| formula | symmetry | system | functional | remark | isotropic ¹⁹⁷Au hyperfine coupling a [MHz] | axial ¹⁹⁷Au hyperfine coupling b (A∥ = a + 2b) [MHz] |
|---|---|---|---|---|---|---|
| 3C-CSi | F-43m | Au at the Si position (Au_Si), 3C polytype, charge +2, spin 1/2, about C3v symmetry, nucleus: Au with 4 C at 2.09 to 2.10 Å, part of the defect, 2.1 Å from the atom with the most spin | r2SCAN on HSE06 geometries | transition-metal guests' couplings missed their lab check; the orbital term is left out, and may be large | -69.3 | 22.1 |